Calculations on ordered Zr0.5Ti0.5Fe in P4/mmm with DFT-r2SCAN yield a color coordinate L* of 76, an a* coordinate in CIELAB color space of 1, a b* of -1 and a CIELAB chroma of 1.
Calculations on AcFeIrO6 in P312 with r²SCAN+U shifted to the HSE06 gap yield a refractive index at 589 nm (E ⊥ c) of 2.96 and a c-axis refractive index at 589 nm of 3.21.
Calculations on Y3Au4Zn7 in C2/m with DFT-r2SCAN yield a bare Drude plasma energy of 3.86 eV, a minimum principal-axis bare plasma energy ħω_p,min of 3.10 eV, a lowest bulk plasmon energy of 12.68 eV, a negative of the ratio of the real to the imaginary part of the permittivity at 633 nm of 0.64, a solar absorptance of an opaque sample of 33 % and a light transmittance τ_v of a 10 nm layer of 29 %.
Calculations on Y4SbTe7 in P-4m2 with r²SCAN+rVV10 yield a DOS at the Fermi level (SOC included) of 0.14 per eV per atom.